Calculated properties

crystal & space group & system & method & remark & result \\
\hline
Ti$_{2}$TaNbAl$_{12}$ & Pmmm & neutral tantalum antisite on the aluminum site (Ta$_\text{Al}$) (site 1 of 6), 32-atom simulation cell & GGA-PBEsol & - & average DOS within approximately ±0.4 eV of the Fermi level 0.328 states/eV per atom \\
(010) In$_{3}$AlAs$_{4}$ surface & Cm & 10.5 Å thick layer & LDA & - & electron affinity χ 4.42 eV \\
LiF & - & palladium substituting for lithium (Pd$_\text{Li}$), substitution level 1/27 & WC & - & net spin magnetic moment per cell 1 Bohr magnetons; maximum local spin moment 0.816 Bohr magnetons \\
NbWS$_{2}$Te$_{2}$ & P$\bar{6}$m2 & neutral missing tungsten atom (V$_\text{W}$), vs. pure elements, 24 atoms/cell & PBE+D3(BJ) & - & energy of formation 2.08 eV \\
WSSe & - & nitrogen substituting for sulfur (N$_\text{S}$) in a sheet, substitution level 1/12 & GGA-PBEsol & - & cell length a 3.201 Å; cell parameter along the b axis 5.534 Å; separation of the outermost nuclei along the surface normal 3.437 Å; average nearest-neighbor distance at the 3-coordinate dopant site 1.999 Å; change in the in-plane area per atom -0.463 % \\
MoWS$_{4}$ & P$\bar{6}$m2 & - & r2SCAN+D3(BJ) & - & cell length a 3.169 Å; cell length c 12.37 Å \\
α-NaAlO$_{2}$ & - & - & PBEsol+D3(BJ) & - & theoretical band gap 4.93 eV \\
(100) In$_{4}$GaP$_{5}$ surface & Imm2 & 4.1 Å thick layer & optB88-vdW & doubtful: it includes the strain energy of another functional's geometry & surface energy σ 0.67 J/m2 \\
Ga$_{3}$B$_{2}$As$_{4}$Sb & R3m & - & MACE-MPA-0+D3(BJ) (machine-learned potential) & - & B$_{0}$ 68 GPa \\
(11$\bar{2}$0) CoPdNi surface & P3m1 & 3.9 Å thick layer & GGA-PBEsol & - & magnetic moment 1.03 μ_B/atom \\
LaSe & - & (110) film, about 8 Å thick, with Y for the outermost La & GGA-PBEsol & - & workfunction 3.06 eV \\
BaCO3 & Pnma & (001) surface, 13.3 Å film & PBE+D3 & - & electron affinity χ 0.44 eV \\